First-principles data

r2SCAN+rVV10 predicts that a 2D form of molybdenum rhenium sulfide MoReS4 (Pm) (2 layers) (remark: doubtful: the k-mesh, or the interpolation on it, may be too coarse) has a D(E) averaged from about 0.2 eV below to about 0.2 eV above EF of 0.464 states/eV per atom.